Computed values

We ran r²SCAN on a Ga atom (neighbours O at 1.84 and 1.88 Å; H at 1.56 and 1.67 Å; nearest metal Zn at 2.93 Å; 1.55 Å from the defect) at an O vacancy holding two H (charge 0; as two H on metals; the missing O was bonded to 1 In, 1 Ga and 2 Zn; nearest metals Ga at 1.6 Å, Zn at 1.9 Å, In at 2.5 Å, Zn at 2.7 Å and Zn at 3.4 Å) in amorphous In-Ga-Zn oxide (In:Ga:Zn = 4:2:3) (remark: such values missed their lab check; a learned potential made the glass) and found that its ⁷¹Ga quadrupole coupling C_Q (eQV_zz/h) is -21.6 MHz and its EFG tensor asymmetry is 0.08.
When the reaction Si-N + CH3OH → Si-OCH3 + H-N of one molecule with one Si-N bond in a-Si$_2$N$_2$O (for one representative 1.72 Å Si–N bond, attacked Si coordinated by 4 N, leaving N by 3 Si, at 118° and 128° to the breaking bond) is calculated with PBE0-D3(BJ) on r²SCAN+rVV10 geometries (remark: barely checked against measurements; a learned potential made the glass; other bonds change too; probably about 0.2 eV too low, to judge by coupled cluster on molecules; the attacked bond doesn't fully break), the E$_{TS}$ (vs. free gas + empty glass) is 3.12 eV and the activation barrier ΔE‡ referenced to the molecule's most stable precursor state at the bond is 0.64 eV.